Simulation summary

formula; symmetry; case; functional; result
CuSrTeF; P4/nmm; +1.2% strain applied along the [100] axis; DFT (PBEsol); "energy relative to the unstrained cell 0.759 meV/atom; uniaxial stress, positive in tension 1.014 GPa"
wurtsalt ZrZnN2; -; (0001)-plane biaxial strain: +3%; DFT-LDA; "energy relative to the unstrained cell 28.62 meV/atom; mean in-plane stress, positive in tension 12.38 GPa"
cubic ZnS; -; [110]–[001] shear strain: +2.25%; DFT (PBEsol); "energy relative to the unstrained cell 1.491 meV/atom; shear stress 1.101 GPa"
In2Ga2AlAs5; I-4m2; +1.6% biaxial strain in the (001) plane, other dimensions held; DFT (PBEsol); "energy relative to the unstrained cell 5.424 meV/atom; mean in-plane stress, positive in tension 2.115 GPa"
1T-HfSe2; -; [1-100]–[11-20] shear strain: +1.2%; PET-MAD-S 1.6+D3(BJ) (machine-learned potential); "energy relative to the unstrained cell 0.549 meV/atom; shear stress 0.574 GPa"
magnesium zinc oxide MgZn3O4; Cmmm; uniaxially strained by -2.4% along [100], zero transverse strain; vdW-DF-cx; "energy relative to the unstrained cell 4.853 meV/atom; uniaxial stress, positive in tension -7.279 GPa"
copper indium gallium sulfide Cu2InGaS4; I-4; uniaxially strained by +1.5% along [110], zero transverse strain; PET-OMAD-S (machine-learned potential); "energy relative to the unstrained cell 1.606 meV/atom; uniaxial stress, positive in tension 1.769 GPa"
coloradoite (HgTe); -; +1% strain applied along the [111] axis; rev-vdW-DF2; "energy relative to the unstrained cell 0.477 meV/atom; uniaxial stress, positive in tension 0.423 GPa"
Ga2BP3; Cmc21; +1.5% strain applied along the [010] axis; DFT (PBEsol); "energy relative to the unstrained cell 2.260 meV/atom; uniaxial stress, positive in tension 2.874 GPa"
In2Se5S; P1; -1% strain applied along the [001] axis; r2SCAN+D3(BJ); "energy relative to the unstrained cell 0.251 meV/atom; uniaxial stress, positive in tension -0.289 GPa"
MgCu2In2S5; Cm; +4.5% biaxial strain in the (010) plane; PET-OMAD-S+D3(BJ) (machine-learned potential); "energy relative to the unstrained cell 29.33 meV/atom; mean in-plane stress, positive in tension 5.036 GPa"
columbite-type SnO2; -; (001)-plane biaxial strain: +0.8%; DFT (PBEsol); "energy relative to the unstrained cell 1.423 meV/atom; mean in-plane stress, positive in tension 2.359 GPa"
gallium aluminum phosphide GaAl2P3; P3m1; (0001)-plane biaxial strain: -2.4%; DFT (PBEsol); "energy relative to the unstrained cell 14.68 meV/atom; mean in-plane stress, positive in tension -4.895 GPa"
tin silicide SnSi3; P-3m1; +4.5% strain applied along the [0001] axis; PET-OMAD-S (machine-learned potential); "energy relative to the unstrained cell 18.78 meV/atom; uniaxial stress, positive in tension 5.613 GPa"
NaCl-type MgTe; -; (111)-plane biaxial strain: +4.5%; vdW-DF3-opt1; "energy relative to the unstrained cell 30.35 meV/atom; mean in-plane stress, positive in tension 3.864 GPa"
rocksaline MoMgN2; -; (0001)-plane biaxial strain: +2%; optB88-vdW; "energy relative to the unstrained cell 15.39 meV/atom; mean in-plane stress, positive in tension 12.03 GPa"